## HfO₂ (polar orthorhombic, No. 29) doped with Al on 6.25% of cation sites and H on 3.12% of anion sites, stress-free, one quasi-random Hf30Al2O62H2 cell, single domain, axis 1 the long one and 3 along the polarization as counted from fluorite
HSE results
remark: not checked against measurements
elastic constant C11: 344 GPa
elastic constant C22: 401 GPa
elastic constant C33: 390 GPa
elastic constant C23: 129 GPa
elastic constant C13: 97 GPa
elastic constant C12: 132 GPa

## zinc-blende Si₀.₅Ge₀.₅ [F4̄3m, #216], Au substitutional on Si (Au_Si), an ordered alloy, charge +1, spin 1, about C1 symmetry, nucleus: Si with 4 Ge at 2.38 to 2.41 Å, 3.96 Å from the atom with the most spin, mean of 2 alike
r²SCAN on HSE06 geometries results
remark: the ground state is unsure
spin-up minus spin-down electron count in the atom's Voronoi cell: 0.037 electrons

## 4H-SiC(112̄0) with 3.7 Br per nm² adsorbed onto the initially bare surface, removal of one surface atom as SiBr(g), 1.07 nm² cell
rev-vdW-DF2//r²SCAN+rVV10 results
remark: not checked against measurements; an upper bound
removal energy of the most easily removed site found, with surface species providing any ligands: 4.56 eV

## gas-phase dissociative ionization e⁻ + SeH(OSiMe3) → SeH⁺ + OSiMe3 + 2 e⁻
r²SCAN-D4//ωB97X-D3(BJ) results
remark: not checked against measurements
0 K thermochemical threshold energy: 12.33 eV

## β-Ga2O3 [C2/m], Ca on Ga's site next to interstitial H, charge +1, spin 1/2, on the Ga site with 6 O at a mean 2.00 Å, about C1 symmetry, nucleus: Ga with 6 O at 1.94 to 2.07 Å, 4.39 Å from the atom with the most spin
r²SCAN on HSE06 geometries results
⁶⁹Ga quadrupole coupling constant: 12.5 MHz
spin-up minus spin-down electron count in the atom's Voronoi cell: 0.000 electrons

## P at the Σ3 (112)[1-10] symmetric tilt grain boundary in bcc W, one solute atom per 0.74 nm²
RPBE results
remark: the same calculation in r2SCAN missed its lab check
segregation energy at the preferred site with respect to the substitutional position in bulk W (negative = exothermic): -0.61 eV

## Nb in place of one Rh atom 2.2 Å below the stepped Rh(211) surface
r²SCAN+rVV10 on rescaled rev-vdW-DF2 geometries results
remark: the same calculation in rev-vdW-DF2 missed its lab check on pure metals; the slab may have a lower magnetic state
formation energy of substitutional Nb on the Rh site (referenced to the elemental solids): -2.27 eV
segregation energy E_seg with respect to the same type of site at a depth of 4.5 Å (negative if this site is favoured): -0.51 eV

## gaseous ZrCpF, name: (cyclopentadienyl)fluorozirconium
G0W0@ωB97X-D3(BJ)//ωB97X-D3(BJ) results
remark: not checked against measurements
EB of occupied level 1 (numbered from the HOMO, degenerate levels grouped): 6.2 eV
EB of occupied level 2 (numbered from the HOMO, degenerate levels grouped): 6.7 eV
EB of occupied level 3 (numbered from the HOMO, degenerate levels grouped): 9.5 eV
EB of occupied level 4 (numbered from the HOMO, degenerate levels grouped): 13.3 eV
EB of occupied level 5 (numbered from the HOMO, degenerate levels grouped): 13.4 eV
EB of occupied level 6 (numbered from the HOMO, degenerate levels grouped): 13.5 eV

## gas-phase dissociative electron attachment e⁻ + Ge(hmds)(OH) → Ge(hmds)⁻ + OH, hmds: bis(trimethylsilyl)amido
B2GP-PLYP-D3(BJ)//ωB97X-D3(BJ) results
remark: not checked against measurements
0 K thermochemical threshold energy: 3.59 eV

## single Co adatom on 1 ML pseudomorphic Cu/Ru(0001)
transition-state theory on PBEsol with r²SCAN+rVV10's prefactor results
remark: not checked against measurements; the adatom is metastable, as it's lower once it enters or rearranges the surface; functionals disagree on its spin; the added element's arrangement is assumed; the prefactor is assumed, and may be tenfold off
surface exchange rate per path for the adatom at 25 °C: 3.7e+10 s⁻¹
surface exchange rate per path for the adatom at 100 °C: 8.6e+10 s⁻¹

## H interstitial near where pseudomorphic Al₀.₅Ga₀.₅N meets the (0001) face of GaN, 5.1 Å into the GaN from interface 2, the N face, (000-1), of GaN against Al0.5Ga0.5N, bonded to 1 N at charge +1, bonded to 3 Ga at charge -1
r²SCAN results
remark: one site in one model; its depth differs with its charge; the same calculation in HSE06 missed its lab check
ε(+1/-1) − E_VBM, GaN: 2.30 eV

## amorphous Si₃N₄ surface with 4.3 F/nm² and 4.3 NH/nm², etch step (*N)3SiF + CH3F(g) → (*N)2SiF2 + *N(CH3) (CH3F breaking the Si-N back bond), at the Si that starts bonded to F at 1.58, N at 1.73, N at 1.77 and N at 1.80 Å, whose 1.80 Å bond breaks, 1.16 nm² cell
r²SCAN+rVV10 results
remark: a structure isn't fully relaxed; one patch of a glass that a learned potential made; one site of one small amorphous model; the surface is metastable, as it has a lower form
change in zero-point energy from the adsorbed reactant to the transition state: -0.01 eV
ZPE correction to the transition-state energy relative to the separated reactants: 0.03 eV

## sapphire (aluminium oxide), vanadium substitutional on Al, charge -1, spin 3/2, about C3 symmetry, nucleus: Al with 6 O at 1.84 to 2.01 Å, 2.78 Å from the atom with the most spin, mean of 3 alike
r²SCAN on HSE06 geometries results
²⁷Al nuclear quadrupole coupling constant (NQCC): 1.61 MHz
spin-up minus spin-down electron count in the atom's Voronoi cell: 0.005 electrons

## P_In near the Al₂O₃/In-terminated InP(001) interface, 0.4 Å into the InP from interface 1, the upper cation-terminated (001) face of InP against Al2O3, at a site bonded to 3 O + 2 P
HSE results
remark: one site in one model; one charge is only metastable; a charge may be bound only by the small cell; this method missed its lab check; includes rebonding
mass-weighted atomic displacement on charge capture or emission, ΔQ (0/-2): 18.8 amu^½ Å

## H transport along the (101̄1)/[12̄10] symmetric tilt grain boundary in hexagonal close-packed Ti
r²SCAN results
remark: this method missed its lab check
energy of substitutional H relative to the lowest-energy H configuration there: 1.26 eV
energy of interstitial H above the most favourable H configuration there: 0.00 eV

## amorphous indium-zinc oxide (5:1 In:Zn), In atom (bonded to 4 O; to 5 O without the defect; 2.41 Å from the defect) at an O vacancy (charge +2; the missing O was bonded to 2 In and 2 Zn; nearest metals Zn at 2.3 Å, In at 2.4 Å, In at 2.4 Å, Zn at 2.7 Å and In at 3.8 Å)
HSE06 on r²SCAN geometries results
remark: such values missed their lab check, which had only other elements; a learned potential made the glass
¹¹⁵In quadrupolar coupling constant C_Q: 174 MHz